* CoF2 (P42/mnm), -4.5% biaxial strain in the (001) plane, other dimensions held: PET-OMat-S (machine-learned potential) strain-induced change in total energy 35.40 meV atom⁻¹, ⟨σ∥⟩ (tension positive) -11.54 GPa
* NiCo₃Si₈ (I4/mmm, no. 139), uniaxially strained by +0.75% along [110]: PBE atomic volume 12.9 A^3/atom
* ZrAl₂SrO₆ (I4̄2m, no. 121): PBE (remark: doubtful: it includes the strain energy of another functional's geometry) heat of formation -2.99 eV per atom
* Ni₂CoSi₆ (Immm, no. 71): LDA electronic density of states near the Fermi level (within about 0.2 eV) 0.138 states/eV per atom
* Ga₆InSb₇ (R3m, no. 160): PBE atomic volume 31.0 A^3/atom
* Fe₂Mn (C2/m, no. 12), biaxial ε∥ = -0.8%, (010) plane: MACE-MPA-0 (machine-learned potential) atomic volume 10.5 A^3/atom
* W₂Mg (Fd3̄m, no. 227): LDA electronic density of states near the Fermi level (within about 0.2 eV) 0.987 states/eV per atom
* SnHfPb₂O₆ (Fm3̄m, no. 225): LDA calculated energy band gap 2.38 eV
* CuMgSe₂ (P3m1, no. 156): AM05 calculated energy band gap 0.00 eV
* GaInCu₂O₄ (P2/m, no. 10), uniaxially strained by -1% along [100]: PBEsol+D3(BJ) calculated smallest valence-to-conduction band gap at the same k-point 0.735 eV
* Zn6SSe3Te2 (P3m1): PET-OMat-S+D3(BJ) (machine-learned potential) bulk modulus B 58 GPa
* Ga2Al2AsSb3 (R3m), -0.75% uniaxial strain along [0001]: r2SCAN calculated energy band gap 0.70 eV
* PbCd₂P₂ (P4̄m2, no. 115), same cell size and shape as Mg₂PbP₂: PBE electronic density of states near the Fermi level (within about 0.2 eV) 0.446 states/eV per atom
* GeSe, sheet: LDA electron affinity 3.55 eV
* SnGe₉ (R3m, no. 160): SCAN (remark: doubtful) electronic density of states near the Fermi level (within about 0.2 eV) 0.035 states/eV per atom
* Al₂AgTi (P4/mmm, no. 123), at a pressure of 1.5 GPa: revPBE calculated energy band gap 0.00 eV
* Cr₃InO₄Cl₄, 2D form, biaxial strain ε∥ = +0.75%: PBEsol mh* (harmonic average over directions) 0.846 mₑ, largest atomic spin magnetic moment 2.860 μB, strain-induced change in total energy 1.017 meV atom⁻¹, mean in-plane stress (σxx + σyy)/2 (negative in compression) 1.167 N/m
* Zn₃Cu₃P₄ (P4̄3m, no. 215): PET-OMat-S (machine-learned potential) (remark: without LO-TO splitting) highest-frequency Γ mode without LO–TO splitting 327 cm-1
* SnNi₂LaSi (I4mm, no. 107), same cell size and shape as LaNi₂SnGe: PBE nearest-neighbor distance averaged over all atoms 2.562 angstrom, average nearest-neighbor distance at the 4-coordinate Si site 2.352 angstrom
* PTeAsSe₂, 2D form, in-plane uniaxial ε = +6%, ⊥ shortest lattice translation, other dimensions kept constant: PBE nearest-neighbor distance averaged over all atoms 2.497 angstrom, thickness excluding van der Waals radii 5.435 angstrom, shortest center-to-vertex distance in the Te coordination polyhedron 2.622 angstrom, distance from tellurium to the furthest atom in its first coordination sphere 2.806 angstrom
* NbTaRb₂O₆ (P4/mmm, no. 123): PET-OMAD-S (machine-learned potential) atomic volume 13.0 A^3/atom
* NbTa3O8 (C2/m): SCAN (remark: doubtful: it includes the strain energy of another functional's geometry) heat of formation -2.77 eV per atom
* 2H-MoSe₂, at a pressure of 1 GPa: LDA atomic volume 19.0 A^3/atom
* TiSiC₂ (P3m1, no. 156), P3m1 ordered phase, 12% dissimilar pairs: PBEsol (remark: doubtful: it includes the strain energy of another functional's geometry) energy relative to the P3m1 ordering with 25% unlike pairs -29.61 meV atom⁻¹